We ran HSE06 on a (010) slab of BiO7Y3 (space group P-1) (O-terminated, with O and 2 O beneath, from the bulk band edges) and found that its ionization energy is 6.95 eV.
When a configurationally random alloy of YTixAl1−xO3 (x = 0.375) (space group Pnma) is calculated with r2SCAN+U, the mean abs. μ_spin in Ti spheres is 0.66 μB.
We ran r2SCAN+rVV10 with HSE06 band edges on Vac_Se in Ac2Cs2Se6Zr (space group C2/m) (8j site at (0.21, 0.15, 0.69)) (remark: further charges may be stable) and found that its zero-phonon line (ZPL) for hole capture at q = +1 is 1.81 eV, its E_rel (h⁺ capture at q = +1) is 0.58 eV, its ⟨ħω⟩ (h⁺ capture, initial q = +1) is 17 meV, its Huang–Rhys factor S (lower bound, hole capture, q = +1) is 33.1, its classical nonradiative hole-trapping barrier (defect charge +1 before capture) is 0.66 eV and its peak photon energy emitted if hole capture by the +1 charge state is radiative is 1.23 eV.
When a (100) slab of AuF6Pt (space group P-1) (terminated by a half-occupied layer of AuF2, with F beneath) is calculated with r2SCAN, the γ_surf is 0.30 J/m².
When a (101) slab of Ba3Fe2O5Te (space group P4/mmm) (terminated by a half-occupied layer of BaTe, with O beneath) is calculated with r2SCAN, the γ_surf is 0.69 J/m².
When the (0001) surface of V6C5 (space group P3112) (ending in half a plane of C over 3 V) is calculated with r2SCAN, the outward relaxation of surface C atoms relative to the slab center is -0.16 Å.
We ran HSE06 on In on Sn's site in SnNb2O6 (space group C2/c) and found that its (+/0) thermodynamic transition level above the valence band edge is 1.03 eV, its (+/0) thermodynamic transition level below the conduction band edge is 1.47 eV, its (0/-) thermodynamic transition level above the valence band edge is 1.33 eV and its (0/-) thermodynamic transition level below the conduction band edge is 1.17 eV.
When F_Te in AuBaLaSe2Te (space group Cmcm) is calculated with HSE06, the (+/-) thermodynamic transition level above the valence band edge is 0.97 eV and the (+/-) thermodynamic transition level below the conduction band edge is 0.80 eV.
We ran r2SCAN with HSE06 band edges on Vac_Hf in Hf3O8Si (space group I-42m) (crystallographic site 4d, (x, y, z) = (0, 0.5, 0.25)) (remark: further charges may be stable) and found that its E_ZPL (electron capture, initial charge -1) is 4.52 eV, its Franck–Condon shift for electron capture at charge -1 is 4.25 eV, its average phonon energy for electron capture in charge state -1 is 27 meV, its HR factor S, lower limit (e⁻ capture, charge state -1) is 159.6 and its classical electron capture barrier ΔE_b (initial charge -1) is 0.00 eV.
We ran r2SCAN with HSE06 band edges on Pt_Mg in La2MgO6Pt (space group P21/c) and found that its PL band width W(300 K) for electron capture by the +2 state is 0.44 eV.
We ran r2SCAN on arsenic dissolved at low concentration in Ge2Rh2Th (space group I4/mmm) (remark: it replaces Ge) and found that its ΔH_soln (at solute saturation) is 0.62 eV and its ΔV on adding the solute is -0.1 Å³ per solute atom.
We ran HSE06 on K_Ba in orthorhombic BaCu2Se2 and found that its (0/-) thermodynamic transition level above the valence band edge is 0.03 eV and its (0/-) thermodynamic transition level below the conduction band edge is 1.66 eV.
We ran r2SCAN+U on the (100) surface of ZrVF6 (space group Fm-3m) (ending in half a plane of F over ZrVF4, 2 F and ZrVF4) and found that its half the trace of the surface stress tensor (tensile positive) is 0.2 N/m.
We ran r2SCAN with HSE06 band edges on Ho on Ag's site in chalcopyrite AgAlSe2 (space group I-42d) (in the growth that favours it most) (remark: further charges may be stable) and found that its midgap formation energy is 1.86 eV.
When a (012) slab of BrHK2O (space group P21/m) (terminated by H (out of KHBr), with O, K, KBr (out of KHBr) and KHBr beneath, from the bulk band edges) is calculated with r2SCAN, the electron affinity (EA) is 1.02 eV.
We ran r2SCAN+rVV10 on a (101) slab of Nd2Te3 (space group Pnma) (Te-terminated, with Te and Te beneath, from the bulk band edges) (remark: 4f levels left out) and found that its electron affinity (EA) is 5.24 eV.
We ran r2SCAN with HSE06 band edges on Vac_P in AsPSnZn (space group I212121) (remark: further charges may be stable) and found that its PL band width W(300 K) for hole capture by the -1 state is 0.21 eV.
When a (021) slab of CSnTi3 (space group Cmcm) (Ti-terminated, with Ti beneath) is calculated with r2SCAN, the workfunction is 3.67 eV.
When a configurationally random alloy of ZrGexSi1−xO4 (x = 0.65) (space group I41/a) is calculated with r2SCAN, the E_f is -2.99 eV atom⁻¹.
We ran r2SCAN on a (101) slab of O7SeY3 (space group C2221) (terminated by Y (out of Y2Se), with YSe (out of Y2Se), Y, O, O and O beneath) and found that its γ_surf is 1.33 J/m².
When Vac_H in H10Mg3Rb4 (space group Cmce) (Wyckoff position 8f (0, 0.24, 0.36), chemical potentials set by the host's decomposition products) is calculated with r2SCAN with HSE06 band edges, the midgap formation energy is 0.21 eV.
When the (11-2) surface of SrGe(PO4)2 (space group C2/m) (ending in O over O and 2 O, from the bulk band edges) is calculated with HSE06, the ionization energy is 9.08 eV.
We ran HSE06 on a (01-18) slab of CdHgS2 (space group R3m) (terminated by HgS (out of CdHgS2), with CdHgS2 beneath, from the bulk band edges) and found that its ionization energy is 6.47 eV.
When O_i in β-Ga2O3 is calculated with HSE06, the total spin moment for q = +1 is 1 μB, the total spin moment for q = 0 is 0 μB and the total spin moment for q = -2 is 0 μB.